Computed values

LAK predicts that orthorhombic intermetallic Ta₅VRhNi (Pmm2, no. 25) (remark: doubtful: it includes the strain energy of another functional's geometry) has a mixing energy relative to V₆RhNi and Ta₆RhNi in the Pm3̄ structure of 25.66 meV atom⁻¹.